Computed values

crystal  symmetry  case  theory  result
olivine-type LuLiSiO4  -  -  DFT-r2SCAN  root-mean-square displacement of Li along one axis at 298 K 0.155 Å; root-mean-square displacement of Lu along one axis at 298 K 0.067 Å; root-mean-square displacement of Si along one axis at 298 K 0.068 Å; root-mean-square displacement of O along one axis at 298 K 0.086 Å
N2H7GaF4  No. 12  hole carriers  r²SCAN + spin-orbit coupling  Seebeck coefficient S at T = 900 K and doping concentration 1e+18 cm⁻³ 806 μV K⁻¹; Seebeck coefficient S at T = 900 K and doping concentration 1e+19 cm⁻³ 607 μV K⁻¹; Seebeck coefficient S at T = 900 K and doping concentration 1e+20 cm⁻³ 408 μV K⁻¹; Seebeck coefficient S at T = 900 K and doping concentration 1e+21 cm⁻³ 206 μV K⁻¹